First-principles data

compound  system  method  remark  ΔIP vs. bare film (bulk VBM reference, mean of both surfaces) [eV]
unsupported 5-cation-layer (111) slab cleaved from ferroelectric o-HfO2 (Pca21)  polar axis c, with 1 × (O replaced by 2 Cl) on each face per 45 Å² cell  one-shot HSE06 on r²SCAN+rVV10 orbitals and geometries  not checked against measurements; it may have no barrier to the lower form; only metastable  0.78
a free-standing (100) film of 6 cation layers cut from polar orthorhombic (Pca21) ZrO2  polar axis c, with 2 HF taken up on each face per 26 Å² cell  r²SCAN+rVV10  not checked against measurements; the bare film is only metastable; sensitive to the arrangement of H  -0.17